monoclinic AcCrOSe2 (C2/m) | r2SCAN | maximum spin moment within an atomic sphere: 2.99 μB
tetragonal NbNi3Pt4 (I4/mmm) | r2SCAN | maximum spin moment within an atomic sphere: 0.83 μB
monoclinic Zn2V3O8 (C2/m) | r2SCAN+U | maximum spin moment within an atomic sphere: 0.80 μB
tetragonal PaAsSe (I4/mmm) | r2SCAN | maximum spin moment within an atomic sphere: 0.77 μB
cubic double perovskite Cs2AgCrBr6 | r2SCAN+U+rVV10 | maximum spin moment within an atomic sphere: 2.99 μB
L12 UIn3 | r2SCAN | maximum spin moment within an atomic sphere: 2.56 μB [experimental value: ordered moment = 1 μB (AuCu3 type, for U, neutron diffraction or Mössbauer)]
orthorhombic YbNi (Pnma) | r2SCAN | maximum spin moment within an atomic sphere: 0.32 μB | altermagnetic stabilisation energy, min E_other − min EAM: -1.7 meV per magnetic atom
MnRhSe2 (Pmm2) | r2SCAN+rVV10 | maximum spin moment within an atomic sphere: 3.51 μB
tetragonal GdBi2O4F (P4/mmm) | r2SCAN | maximum spin moment within an atomic sphere: 6.88 μB
rhombohedral GdBiO3 (R-3) | r2SCAN | maximum spin moment within an atomic sphere: 6.85 μB
orthorhombic KGd2CuSe4 (Cmcm) | r2SCAN+rVV10 | maximum spin moment within an atomic sphere: 6.98 μB | altermagnetic stabilisation energy, min E_other − min EAM: -3.4 meV per magnetic atom
rhombohedral Ta2Nb5Co6 (R-3m) | r2SCAN | maximum spin moment within an atomic sphere: 1.13 μB
cubic Fr2InAmI6 (Fm-3m) | r2SCAN+rVV10 | maximum spin moment within an atomic sphere: 6.38 μB
KCuCoCl5 (C2/c) | r2SCAN+U+rVV10 | maximum spin moment within an atomic sphere: 2.57 μB
K2WCl6 (C2/m) | r2SCAN+U+rVV10 | maximum spin moment within an atomic sphere: 1.25 μB
TaFe3B2 (P6/mmm) | r2SCAN | maximum spin moment within an atomic sphere: 1.86 μB
monoclinic Tl2FeP2O6 (C2/m) | r2SCAN+U | maximum spin moment within an atomic sphere: 3.50 μB
orthorhombic NbVB4 (Immm) | r2SCAN | maximum spin moment within an atomic sphere: 0.73 μB
monoclinic Sr2Co(OH)6 (P21/c) | r2SCAN+U | maximum spin moment within an atomic sphere: 2.60 μB | average spin splitting within 1 eV below the valence band maximum: 0.015 eV | average spin splitting in the lowest 1 eV of unoccupied states: 0.018 eV | altermagnetic stabilisation energy, min E_other − min EAM: 0.2 meV per magnetic atom
Ni2Co(PO4)2 (P21) | r2SCAN+U | maximum spin moment within an atomic sphere: 2.60 μB | average spin splitting within 1 eV below the valence band maximum: 0.027 eV | average spin splitting in the lowest 1 eV of unoccupied states: 0.006 eV | altermagnetic stabilisation energy, min E_other − min EAM: 0.5 meV per magnetic atom
tetragonal La2MnRh4As3 (P-4m2) | r2SCAN | maximum spin moment within an atomic sphere: 3.72 μB
SrLaMg2Co (P4/mmm) | r2SCAN | maximum spin moment within an atomic sphere: 0.81 μB
Rb2LiMnBr5 (Cmc21) | r2SCAN+U+rVV10 | maximum spin moment within an atomic sphere: 4.53 μB | altermagnetic stabilisation energy, min E_other − min EAM: -1.1 meV per magnetic atom
V4Cr2Ga (R-3m) | r2SCAN | maximum spin moment within an atomic sphere: 2.26 μB